r2SCAN+rVV10 run on Cd2Zn2Te3Se [C2], (11-1) surface, ending in ZnTe over CdTe and, on the other side, ending in Se over CdZn finished: mean surface energy = 0.42 J/m², mean tensile surface stress averaged over directions = 0.3 N/m
r2SCAN meta-GGA run on Ca₄Ir₈As₇ (100) [P2₁/m, no. 11], As-terminated, with CaAs beneath and, on the other side, Ca-terminated, with As beneath finished: mean surface energy = 1.01 J/m², mean tensile surface stress averaged over directions = 0.7 N/m